Computed values

Q: What does HSE06 give for the (001) K4(H6TeO6)(P4O12)·2H2O surface (C2/c) (top layer H, then O, KHO (out of KH2O3) and OP, from the bulk band edges)?
A: The ionization potential (IP) is 8.1 eV.

Q: What does HSE06 give for the (10-10) surface of K3Nb3O6(BO3)2 (P-62m) (ending in half a plane of O over K, from the bulk band edges)?
A: The ionization potential (IP) is 8.0 eV.

Task: estimate the r2SCAN+rVV10 result for the (112) vacancy-ordered double perovskite rubidium hexaiodotellurate surface (P4/mnc) (top layer half a layer of I, then half a layer of I and I, from the bulk band edges).
Answer: ionization potential (IP) 6.2 eV

Q: What does r2SCAN give for the (001) Rb2LiLa(BO3)2 surface (P2_1/c) (top layer BO, then Rb, from the bulk band edges)?
A: The ionization potential (IP) is 4.7 eV.

Task: estimate the r2SCAN+rVV10 result for the (011) surface of Ba2P2S6 (P21/c) (ending in BaS over S, from the bulk band edges).
Answer: ionization potential (IP) 5.9 eV

Task: estimate the HSE06 result for the (100) Cs2MgCl4 surface (Pnma) (top layer Cs, then 2 Cl, Cl, Mg and Cs, from the bulk band edges).
Answer: ionization potential (IP) 7.8 eV

Q: What does HSE06 give for the (110) CuGaTeSe surface (Cc) (top layer Cu, then Te, from the bulk band edges)?
A: The ionization potential (IP) is 5.3 eV.

Task: estimate the r2SCAN result for the (101) AgAlSeS surface (I2_12_12_1) (top layer Se, then Al, from the bulk band edges).
Answer: ionization potential (IP) 6.2 eV